First-principles data

Calculations on P-doped Σ5 (001) twist grain boundary in bcc Mo (lowest-energy interstitial site, one solute atom per 0.99 nm²) with DFT (r2SCAN) (remark: this method missed its lab check) yield a segregation energy from a substitutional site in bulk Mo (negative if bound) of -1.63 eV.